We ran harmonic transition-state theory on r²SCAN+rVV10//rev-vdW-DF2 on the reaction Al(N(CH3)2)(Cp)* → Al(N(CH3)2)* + (Cp)* on Al-terminated NiAl(100) (remark: the same calculation in rev-vdW-DF2 missed its lab check on barriers; an adsorbate's ring lies on the surface, and has nearly left its metal; the saddle is mainly another motion than the bond's breaking) and found that its log10 of the rate constant of the forward reaction in s⁻¹ at 200 °C is 1.7, its log10 of the rate constant of the forward reaction in s⁻¹ at 300 °C is 3.9 and its log10 of the rate constant of the forward reaction in s⁻¹ at 400 °C is 5.4. We ran DFT (PBEsol) on cubic Co (cobalt metal) (space group Fm-3m, no. 225) (under (111)[1-10] shear, all other stress components relaxed) and found that its minimum acoustic wave modulus ρv_min² (12.2% shear strain) is 21.8 GPa. When an extra Mo atom in amorphous CaMgSi2O6 (charge +3, mean over cells' lowest sites) is calculated with DFT (r2SCAN) (remark: this method missed its lab check; a learned potential made the glass), the minimum interatomic distance to Mo is 2.08 Å. When S_C in cubic diamond (carbon) (spin-polarized, total moment 0 μB at charge state 0 and 1 μB at charge state -1) is calculated with HISS, the generalized coordinate change ΔQ, charge states 0/-1 is 0.70 amu^½ Å and the largest shift in atomic position between the relaxed 0 and -1 charge states is 0.10 Å. When Pt on Si's site next to Se on Si's site in diamond cubic Si (space group Fd-3m) (net spin 0 μB at charge +2 and 1 μB at charge +1) is calculated with DD-r²SCAN (remark: such values missed their lab check), the vertical emission energy for radiative electron capture at charge state +2 is 0.76 eV, the vertical optical ionization energy, electron to the conduction band, initial charge state +1 is 1.01 eV, the Eem for hole capture at q = +1 (vertical, if radiative) is 0.14 eV and the vertical photoionisation energy for hole release from charge state +2 is 0.39 eV. When the reaction Si3H8* → SiH3SiH2* + SiH3* on Si-terminated C54-TiSi2(111) precovered with 3.9 (Cp) per nm² (1.82 nm² cell) is calculated with rev-vdW-DF2 (remark: this method missed its lab check on clean surfaces' barriers; the layer has a lower arrangement that the search missed; the saddle has no imaginary mode on a rigid slab; the layer rearranges into a higher form than its reference, and a lower one may exist; DFT didn't follow the whole path; it binds differently on the clean surface; the clean surface's cell may differ in width), the change in transition-state energy from the clean surface, with both energies relative to the gas is 2.35 eV. When a Ga atom (with a share of the trapped electrons; neighbours O at 1.92, 1.95 and 1.96 Å; nearest metal Zn at 2.43 Å; 3.13 Å from the defect) at interstitial H (charge -1; as a hydroxyl; nearest metals Ga at 2.3 Å, Ga at 2.4 Å, Ga at 2.6 Å, Zn at 2.7 Å and Ga at 3.1 Å) in amorphous Ga-Zn-O with Ga:Zn = 5:1 is calculated with HSE06 on r²SCAN geometries (remark: such values missed their lab check; a learned potential made the glass; metals trap two of the electrons), the ⁷¹Ga quadrupole coupling C_Q (eQV_zz/h) is -22.8 MHz and the ηQ is 0.24. When the Be_Ga-Ca_Ga associate in beta-gallia (space group C2/m, no. 12) (q = 0, 4-fold and 6-fold coordinated Ga sites, host Ga–O bond lengths 1.84–1.87 Å and 1.94–2.08 Å, respectively) is calculated with DFT (r2SCAN), the Bader partial charge q on one gallium atom lying 3.1 Å from the defect center is 1.98 e, the average net Bader charge of 2 oxygen atoms at a distance of 3.3 Å from the defect centre is -1.33 e, the Bader partial charge q on one oxygen atom lying 4.0 Å from the defect center is -1.31 e, the Bader partial charge q on one gallium atom lying 4.0 Å from the defect center is 1.92 e, the Bader partial charge q on one gallium atom lying 4.2 Å from the defect center is 2.00 e and the Bader partial charge q on one oxygen atom lying 4.3 Å from the defect center is -1.30 e.